Compound, Symmetry, Functional, Mean interatomic distance between scandium and its 8 nearest neighbouring atoms [Å]
monoclinic ordered ScTa0.5Nb0.5O4, No. 5, DFT (PBE), 2.263